Calculated properties

When Mg3P2 (Ia-3) is measured, the band gap is 1.6 eV (approximate value). HSEsol gives Mg3P2 (space group P-3m1) a calculated smallest direct gap of 2.553 eV.

DFT (r2SCAN) gives orthorhombic CuAlO2 (space group Pna21) a calculated smallest direct gap of 0.881 eV.